* Ir2Ni12CuAg [Cmmm]: PBEsol formation energy 0.09 eV per atom
* GeIn2Te4 [I-4m2]: r2SCAN formation energy -0.17 eV per atom
* EuGaGe [P63/mmc]: SevenNet-0 (machine-learned potential) formation energy -0.63 eV per atom
* Rb2CaSnTe4 [I-42m]: PBEsol formation energy -0.88 eV per atom
* Cr4CoGaS8 [F-43m]: BEEF-vdW (remark: doubtful: it includes the strain energy of another functional's geometry) formation energy -0.67 eV per atom
* V3AlN [Cmcm]: PBEsol formation energy -0.74 eV per atom
* Lu3PBi2 [P-3m1]: r2SCAN formation energy -1.16 eV per atom
* CsKLaBiTe4 [P2/m]: PET-OMat-S+D3(BJ) (machine-learned potential) formation energy -1.02 eV per atom